DFT results

DFT-PBEsol gives the lanthanum iron cobalt oxide La2FeCoO6 in P-1, #2 an E_form of -2.47 eV/atom.
In experiments on HfSiO4 (hafnon (zircon structure), I41/amd), the formation enthalpy is -2050.6 kJ/mol (298 K, drop solution calorimetry). MACE-MPA-0 (machine-learned potential) gives HfSiO4 in C2 an E_form of -3.15 eV/atom.
DFT-PBE predicts that barium zirconium trisulfide (BaZrS3) in P63/mmc, #194 has an E_form of -1.80 eV/atom.
PBE+D3(BJ) gives Sn2Ge2SSe7 in Cm, #8 an E_form of -0.27 eV/atom.
DFT-PBE predicts that MnWC2 in Amm2 (remark: doubtful: it includes the strain energy of another functional's geometry) has an E_form of 0.60 eV/atom.
PET-OMat-S (machine-learned potential) gives PdNiSi2 in P21/m an E_form of -0.48 eV/atom.
DFT-PBE predicts that the scandium indium nitride Sc3InN4 in C2/m, #12 (C2/m ordering, 46% unlike pairs) (remark: doubtful: it includes the strain energy of another functional's geometry) has an E_form of -1.54 eV/atom.
TPSS gives Cs2HfBr3I3 in R3m, #160 an E_form of -1.59 eV/atom.